First-principles data

DFT-PBEsol predicts that triclinic Al2CdSe3Te (space group P1) (remark: doubtful) has a hole mass (harmonic mean over directions) of 0.381 m_e.

hybrid DFT (HSE06) gives tetragonal CdAg2SiO4 (space group I-42m) (remark: doubtful) a hole mass (harmonic mean over directions) of 1.649 m_e.

mTASK gives tetragonal Mg4Ba2P2SbAs (space group I4mm) a hole mass (harmonic mean over directions) of 0.603 m_e.

BEEF-vdW predicts that cubic Al2OsTi (space group F-43m) has a hole mass (harmonic mean over directions) of 0.550 m_e.

DFT-PBEsol predicts that orthorhombic ordered In0.5Ga0.5Se (space group Pmn2_1) has a hole mass (harmonic mean over directions) of 0.352 m_e, a shear modulus (Hill average) of 22.34 GPa, a Young's modulus (Hill average) of 54.80 GPa, a Poisson's ratio (Hill average) of 0.227, a longitudinal speed of sound in a polycrystal of 3.254 km/s and a transverse speed of sound in a polycrystal of 1.935 km/s.

mBEEF predicts that monoclinic Cd2Rb2OSe2 (space group C2/m) has a hole mass (harmonic mean over directions) of 0.796 m_e.

MS-B86bl predicts that rhombohedral ordered Hg0.375Cd0.625S (space group R3m) has a hole mass (harmonic mean over directions) of 0.215 m_e.

PBEsol+D3(BJ) predicts that rhombohedral RbBrF2 (space group R-3m) has a hole mass (harmonic mean over directions) of 2.446 m_e.

DFT (r2SCAN) gives Mg2AsN3 (space group Cmc21) a hole mass (harmonic mean over directions) of 1.310 m_e, a shear modulus (Hill average) of 77.74 GPa, a Young's modulus (Hill average) of 197.8 GPa, a highest zone-centre vibration of the computed cell of 848.5 cm⁻¹, a Poisson's ratio (Hill average) of 0.273 and a longitudinal speed of sound in a polycrystal of 8.059 km/s.

rVV10 predicts that rhombohedral GeSn2S6 (space group R-3) has a hole mass (harmonic mean over directions) of 0.758 m_e, a shear modulus (Hill average) of 21.35 GPa, a Young's modulus (Hill average) of 53.95 GPa, an elastic constant C11 of 122.9 GPa and an elastic constant C12 of 36.22 GPa.

TM predicts that rhombohedral TaCu3S3Te (space group R3m) has a hole mass (harmonic mean over directions) of 0.593 m_e.

DFT-PBEsol predicts that tetragonal AgMgCsTe2 (space group I-4m2) has a hole mass (harmonic mean over directions) of 0.418 m_e, a shear modulus (Hill average) of 12.57 GPa, a Young's modulus (Hill average) of 31.98 GPa, an elastic constant C11 of 51.99 GPa and an elastic constant C12 of 10.16 GPa.

rVV10 gives monoclinic I2BrF (space group C2/m) (remark: doubtful) a hole mass (harmonic mean over directions) of 1.162 m_e.

BLYP predicts that orthorhombic RbLi2PSe2S2 (space group Fmm2) has a hole mass (harmonic mean over directions) of 1.568 m_e.

DFT-PBEsol predicts that monoclinic AlCsS2 (space group C2/c) has a hole mass (harmonic mean over directions) of 1.826 m_e, a shear modulus (Hill average) of 8.49 GPa, a Young's modulus (Hill average) of 21.78 GPa, a highest zone-centre vibration of the computed cell of 517.6 cm⁻¹, a Poisson's ratio (Hill average) of 0.283 and a longitudinal speed of sound in a polycrystal of 3.009 km/s.

TM predicts that trigonal AlGaBAs3 (space group P3m1) has a hole mass (harmonic mean over directions) of 0.176 m_e.

DFT (r2SCAN) gives monoclinic ThCs2Br2I4 (space group C2/m) (remark: doubtful) a hole mass (harmonic mean over directions) of 1.648 m_e.

DFT-PBEsol predicts that monoclinic Nb2InAlO8 (space group P2) (remark: doubtful) has a hole mass (harmonic mean over directions) of 1.784 m_e.

DFT-PBEsol predicts that Ag2TlPO4 (space group I-42m) has a hole mass (harmonic mean over directions) of 1.332 m_e.

DFT-PBEsol gives orthorhombic Zn2SrO3 (space group Cmmm) (remark: doubtful) a hole mass (harmonic mean over directions) of 0.861 m_e.

DFT-PBEsol predicts that monoclinic Sn5SiO12 (space group Cm) has a hole mass (harmonic mean over directions) of 4.439 m_e and a highest zone-centre vibration of the computed cell of 1040 cm⁻¹.

rVV10 gives rhombohedral ScFBrI (space group R3m) (remark: doubtful) a hole mass (harmonic mean over directions) of 0.595 m_e.

DFT (r2SCAN) gives ZnCd3Te4 (space group P3m1) a hole mass (harmonic mean over directions) of 0.253 m_e.

DFT (LDA) predicts that BaCaSn3O8 (space group Cm) has a hole mass (harmonic mean over directions) of 2.659 m_e.